DFT results

| crystal | system | functional | remark | result |
|---|---|---|---|---|
| α-cristobalite SiO2(101) with 4.9 single silanols per nm² | reaction O-GaEt2* + NH2 → O-GaEt(CH2CH2)* + NH3 (hydrogen abstraction by a radical; following O-H* + GaEt3 → O-GaEt2* + C2H6; the grafted Ga is bonded to one O and one OH of the surface), 1.63 nm² cell | HSE06-D3(BJ)//r2SCAN+rVV10 | not checked against measurements; depends by tenths of an eV on whether the radical is hydrogen-bonded; depends on whether the radical takes a hydrogen bond | E_act (adsorbed reactants → TS) 0.21 eV; ΔE‡ relative to separated reactants -0.32 eV; reverse barrier from the adsorbed products 0.88 eV; effective barrier with desorption included (largest climb from any state to a later one along the reaction path) 0.67 eV |
| β-Si3N4(0001) slab capped with 6.0 NH2/nm² and 6.0 NH/nm² | etch step (*N)2(*NH)Si(OCH3) + HF(g) → (*N)2SiF(OCH3)···*NH2 (HF adding across the Si-N back bond (to *NH)), simulation box with 1.50 nm² in-plane area | r2SCAN+rVV10 | this method missed its lab check on barriers | E_act (adsorbed reactants → TS) 1.45 eV |